Computed values

crystal  system  functional  remark  activation energy from the adsorbed reactant [eV]
hydrogen loss from adsorbed CH3CH2CH2CH (CH3CH2CH2CH* → CH3CH2CH2C* + H*) on the Ni/Si-terminated NiSi(010) slab with bulk axes b < a < c  -  RPBE//rev-vdW-DF2  -  0.86
reaction Ru(PhEt)(chd)* → Ru(chd)* + PhEt* on Ru(0001) precovered with 5.0 H per nm²  1.59 nm² cell, PhEt: ethylbenzene, chd: 1,3-cyclohexadiene  optB88-vdW//rev-vdW-DF2  the same calculation in rev-vdW-DF2 missed its lab check on clean surfaces' barriers; the search may have missed a lower arrangement of the layer; the path may rise further; only an estimate, as no saddle converged  0.97